| crystal | space group | system | functional | remark | result |
|---|---|---|---|---|---|
| WTi₃C₄ | R-3m | - | DFT-PBEsol | - | electronic density of states near the Fermi level (within about 0.4 eV) 0.279 states/eV per atom |
| Sn₃S₂Se₄ | - | sheet | SCAN | doubtful | electron affinity (EA) 5.30 eV |
| ordered MoSe₁.₂₅S₀.₂₅Te₀.₅ | - | sheet | hybrid DFT (HSE06) | doubtful | E_vac − E_VBM 5.56 eV |
| hafnium(IV) telluride (HfTe₂) | - | V(Te)⁰ in a sheet, Te-rich environment, 36 atoms per supercell | DFT-PBEsol | - | defect formation energy 2.35 eV |
| ordered Cd₀.₇₅Hg₀.₂₅S₀.₇₅Se₀.₂₅ | P3m1 | V(Cd)⁰ (site 1 of 3), calculated in a cell of 32 atoms | DFT (LDA) | doubtful | total spin magnetic moment of the cell 0.468 Bohr magnetons; largest on-site spin moment 0.083 Bohr magnetons |
| MnZnTe₂ | R3m | (11-20)-oriented surface, d_slab = 4.3 Å | DFT-PBEsol | not the ground state | largest on-site spin moment 4.268 Bohr magnetons |
| WIrO4 | Cmmm | neutral H interstitial, 24-atom cell | DFT-PBEsol | - | electronic density of states near the Fermi level (within about 0.4 eV) 0.273 states/eV per atom |
| RuPd₂NiGe₂ | P4/nmm | (100)-oriented surface, d_slab = 7.3 Å | DFT-PBEsol | - | average nearest-neighbor distance ⟨dNN⟩ 2.437 Å; slab thickness d between the centres of the outermost atoms 5.921 Å; shortest nearest-neighbor distance 2.342 Å |
| behierite (BTaO₄) | - | (110)-oriented surface, d_slab = 4.4 Å | DFT-PBEsol | - | E_surf 1.71 J/m^2 |
| ordered Si₂.₅Ge₁.₅C | I-4m2 | - | PET-OMAD-S (machine-learned potential) | - | compression modulus 112 GPa |
| ordered Ge₀.₅Si₀.₅O₂ | Pc | (010)-oriented surface, d_slab = 14.1 Å | DFT-PBEsol | - | E_surf 1.52 J/m^2 |
| RuPtGeSi | P21 | - | DFT (r2SCAN) | - | lattice constant a 4.777 Å; b 4.814 Å; c 4.902 Å; density ρ 11.71 g/cc; average nearest-neighbor distance ⟨dNN⟩ 2.528 Å; conventional-cell β 92.67 deg |
| LaCuSbO | P4/nmm | Ge(Sb), 12.5% Ge doping | DFT-PBE | doubtful: the average over energy may be far from the value at the Fermi level itself, and can even change the other way | electronic density of states near the Fermi level (within about 0.4 eV) 0.381 states/eV per atom |
| HfNi₄As₂ | - | (001) film, film thickness ~8 Å, plane indexed on the ordered lattice, Pt replacing the outermost Ni atoms | revPBE | - | workfunction 4.73 eV |
| tungsten hemicarbide (W₂C) | Pbcn | (001)-oriented surface, d_slab = 5.2 Å | AM05 | doubtful: it includes the strain energy of another functional's geometry | E_surf 3.65 J/m^2 |
| GeSSe | P3m1 | P substituting for S, 1 in 9 | PBE+D3(BJ) | - | energy of substitution 1.51 eV |